We ran Stillinger-Weber (force field) on Cd₆HgSe₃Te₄ [R3m] and found that its lowest zone-center optical phonon frequency (negative if imaginary) is 22.58 cm^-1.

When FeNi2HgN [P4/mmm] is calculated with DFT (r2SCAN), the density of states within about 0.4 eV of the Fermi energy is 0.541 states/eV per atom, the spin polarisation near the Fermi level is -34.30 % and the largest on-site spin moment is 2.584 μ_B.

We ran hybrid DFT (HSE06) on Ru4NiPd3P4 [P-43m] and found that its transverse elastic wave velocity in the polycrystal is 3.262 km s⁻¹ and its θD from the mean sound velocity is 454.7 K.

We ran mBJ on Be₄C₃N₈Si [C2] and found that its calculated VBM–CBM gap is 4.12 eV.

When Sn2Si2Ge [R3m] (-0.8% uniaxial strain along [0001]) is calculated with PET-OMat-S (machine-learned potential), the E_strained − E_unstrained is 0.543 meV atom⁻¹ and the tension-positive uniaxial stress is -0.814 GPa.

We ran DFT (PBEsol) on Te₃Y₂ [R-3c] and found that its ΔHf is -1.37 eV/atom.

When Cd4SeO3 [Cm] is calculated with DFT (r2SCAN) (remark: doubtful: the cell and its end members may not have kept one structure), the mixing energy relative to CdSe and CdO in the P63mc structure is 78.95 meV atom⁻¹.

When AsB₃InSb₃ [P3m1] is calculated with vdW-DF-C09, the volume per atom is 20.9 Å3/atom.

When CdLaY [Cmcm] is calculated with DFT (PBEsol), the resistivity ρ at 300 K is 68.2 uOhm cm.

When S₅SeSr₆ [C2/m] (+1.5% (001) biaxial strain) is calculated with DFT (PBEsol), the volume per atom is 27.6 Å3/atom.

We ran PET-OMat-S (machine-learned potential) on GaI₄NaRb₂ [P2/m] and found that its Voigt–Reuss–Hill shear modulus is 6.01 GPa, its polycrystalline Young's modulus (Hill) is 15.45 GPa, its Voigt-Reuss-Hill Poisson ratio ν_VRH is 0.285, its longitudinal acoustic velocity (polycrystalline average) is 2.338 km s⁻¹, its transverse elastic wave velocity in the polycrystal is 1.281 km s⁻¹ and its θD from the mean sound velocity is 120.7 K.

We ran SCAN+rVV10 on LaMoO₆Ra₂ [Fm-3m] (-1% (001) biaxial strain) and found that its density of states within about 0.2 eV of the Fermi energy is 0.393 states/eV per atom, its E_strained − E_unstrained is 3.309 meV atom⁻¹ and its average in-plane normal stress (+ tensile, − compressive) is -3.123 GPa.

We ran hybrid DFT (HSE06) on Ba₂NbO₆Ti [Fm-3m] and found that its density of states within about 0.2 eV of the Fermi energy is 0.191 states/eV per atom.

We ran PET-OMAD-S (machine-learned potential) on TaTiW₈ [P-1] and found that its transverse elastic wave velocity in the polycrystal is 2.343 km s⁻¹ and its θD from the mean sound velocity is 311.6 K.

We ran HISS on C₃GeMoTi [P3m1] (-1.6% (0001) biaxial strain) and found that its density of states within about 0.4 eV of the Fermi energy is 0.086 states/eV per atom, its E_strained − E_unstrained is 9.592 meV atom⁻¹ and its average in-plane normal stress (+ tensile, − compressive) is -7.831 GPa.

We ran optB88-vdW+U on CrP₂ [P6₃/mmc] and found that its Voigt–Reuss–Hill shear modulus is 49.89 GPa, its polycrystalline Young's modulus (Hill) is 132.8 GPa, its second-order elastic constant C11 is 145.6 GPa, its second-order elastic constant C12 is 114.2 GPa and its second-order elastic constant C13 is 76.81 GPa.